Calculated properties

Task: estimate the r2SCAN result for the (302) surface of PtGeTe (P213).
Answer: surface energy 1.02 J/m2

Q: What does r2SCAN give for a (10-14)-oriented Sc$_{3}$Fe$_{5}$Co surface (P-3m1, no. 164)?
A: The surface energy is 2.23 J/m2.

Task: estimate the r2SCAN result for a (10-11)-oriented Ni$_{3}$Al$_{2}$Si$_{3}$ surface (R-3m, no. 166) (ISPIN = 1).
Answer: surface energy 1.62 J/m2

Q: What does r2SCAN give for the (10-12) surface of ScMoN2 (P63/mmc)?
A: The surface energy is 0.99 J/m2.

Q: What does r2SCAN give for the (110) surface of MnGa3Nb11WO36 (P1)?
A: The surface energy is 0.77 J/m2.

Task: estimate the r²SCAN+D4 result for a (01-12)-oriented Sb$_{8}$Te surface (P-3m1, no. 164).
Answer: surface energy 0.41 J/m2

Q: What does PBEsol give for a (311)-oriented ZrRuBeSi surface (F-43m, no. 216) (remark: may be polar)?
A: The surface energy is 1.83 J/m2.

Q: What does r2SCAN give for a (10-1)-oriented bismuth tin oxide surface (Cc, no. 9)?
A: The surface energy is 1.15 J/m2.

Q: What does r2SCAN give for the (001) surface of AuHf30SbC15TeBr28 (Cm)?
A: The surface energy is 0.01 J/m2.

Q: What does r2SCAN give for the (01-13) surface of YAlSi2 (P-3m1)?
A: The surface energy is 0.88 J/m2.

Q: What does r²SCAN+rVV10 give for the (11-22) surface of K2Au (P63/mmc)?
A: The surface energy is 0.08 J/m2.

Q: What does r²SCAN+rVV10 give for a (110)-oriented Li$_{2}$Hg$_{3}$Cd$_{6}$GeTe$_{4}$Se$_{8}$ surface (P222, no. 16) (remark: may be polar)?
A: The surface energy is 0.44 J/m2.

Task: estimate the r2SCAN result for a (10-12)-oriented Sc$_{5}$Ta$_{3}$B$_{4}$C$_{6}$ surface (P3m1, no. 156).
Answer: surface energy 2.46 J/m2

Task: estimate the r2SCAN result for the (100) surface of Li2Fe3Ir8Al3 (Pm-3m).
Answer: surface energy 2.70 J/m2

Task: estimate the r2SCAN result for the (010) surface of ZnB6N6 (P-1).
Answer: surface energy 0.04 J/m2

Q: What does r2SCAN give for the (210) surface of Cs2KGdH6 (Fm-3m)?
A: The surface energy is 0.29 J/m2.